Simulation summary

monoclinic In₄I₄Br (space group C2/m, no. 12) | r²SCAN+rVV10 | absorption cross section per particle volume (C_abs/V) for a small sphere immersed in water, 400 to 700 nm: 6.3 μm²/μm³ | absorption cross section per particle volume (C_abs/V) for a small sphere immersed in water, 700 to 1350 nm: 4.8 μm²/μm³
rhombohedral Ta₂O₃(SeO₄)₂ (space group R-3m, no. 166) | r²SCAN+rVV10 shifted to the HSE06 gap | direct absorption onset at α = 1 μm⁻¹: 4.66 eV | theoretical onset energy in excess of the band gap E_g: 0.20 eV | direct absorption onset at α = 10 μm⁻¹: 4.78 eV | direct-transition absorption coefficient α(589 nm): 0.00 per μm | ideal solar cell efficiency for a 0.5 μm thick absorber with direct absorption only: 0.0 %